HSE03 run on CoPtRu2Al4 in P4mm, no. 99 finished: theoretical bandgap energy = 0.00 eV